With PBEsol+DMFT at 600 K, paramagnetic, we obtain for Li6OsN4 [No. 137] (double counting: following, bands: pbesol, kelvin: 600) a paramagnetic DMFT band gap of 0.0 eV, a mass enhancement m*/m from DFT+DMFT of 1.16, a Sommerfeld parameter γ per f.u. in dynamical mean-field theory (DMFT) of 6.5 mJ/(mol K²), a largest long-lived local moment along one axis in paramagnetic DMFT of 0.29 Bohr magnetons and a largest DMFT instantaneous local moment m_inst along the spin quantisation axis of 1.604 Bohr magnetons.
With PBEsol+DMFT at 600 K with a fixed double counting, paramagnetic, we obtain for Lu3Fe2Si3 [No. 63] a paramagnetic DMFT band gap of 0.0 eV, a mass enhancement m*/m from DFT+DMFT of 1.38, a Sommerfeld parameter γ per f.u. in dynamical mean-field theory (DMFT) of 12.2 mJ/(mol K²), a largest DMFT instantaneous local moment m_inst along the spin quantisation axis of 1.85 Bohr magnetons and a local magnetic moment at long times in dynamical mean-field theory of 0.45 Bohr magnetons.
Calculations on V2MoRe [No. 225] with r²SCAN+DMFT at 600 K with a fixed double counting, paramagnetic yield a paramagnetic DMFT band gap of 0.0 eV, a mass enhancement m*/m from DFT+DMFT of 1.10, a Sommerfeld parameter γ per f.u. in dynamical mean-field theory (DMFT) of 4.8 mJ/(mol K²), an instantaneous local moment (DFT+DMFT) of 1.741 Bohr magnetons and a local magnetic moment at long times in dynamical mean-field theory of 0.08 Bohr magnetons.
With PBEsol+DMFT at 600 K with a fixed double counting, paramagnetic, we obtain for CoRh2 [No. 8] a paramagnetic DMFT band gap of 0.0 eV, a mass enhancement m*/m from DFT+DMFT of 2.03, a Sommerfeld parameter γ per f.u. in dynamical mean-field theory (DMFT) of 32.5 mJ/(mol K²), a largest DMFT instantaneous local moment m_inst along the spin quantisation axis of 1.80 Bohr magnetons and a largest long-lived local moment along one axis in paramagnetic DMFT of 1.15 Bohr magnetons.
With r²SCAN+DMFT at 600 K, paramagnetic, we obtain for InIrO4 [No. 14] (double counting: following, kelvin: 600) a paramagnetic DMFT band gap of 0.0 eV.
Calculations on Ti5Mn7 [No. 164] (j: 1.0, double counting: fixed, bands: pbesol, kelvin: 600) with PBEsol+DMFT at 600 K with J = 1 eV and a fixed double counting, paramagnetic yield a paramagnetic DMFT band gap of 0.0 eV, a largest long-lived local moment along one axis in paramagnetic DMFT of 2.00 Bohr magnetons and a largest DMFT instantaneous local moment m_inst along the spin quantisation axis of 2.89 Bohr magnetons.
With r²SCAN+DMFT at 600 K with a fixed double counting, paramagnetic, we obtain for V3AsTe3 [P63/m] a paramagnetic DMFT band gap of 0.0 eV, a largest DMFT instantaneous local moment m_inst along the spin quantisation axis of 2.18 Bohr magnetons and a largest long-lived local moment along one axis in paramagnetic DMFT of 1.16 Bohr magnetons.
With PBEsol+DMFT at 600 K with a fixed double counting, paramagnetic, we obtain for Mn3Fe4 [No. 139] a paramagnetic DMFT band gap of 0.0 eV, a largest DMFT instantaneous local moment m_inst along the spin quantisation axis of 3.49 Bohr magnetons and a largest long-lived local moment along one axis in paramagnetic DMFT of 3.24 Bohr magnetons.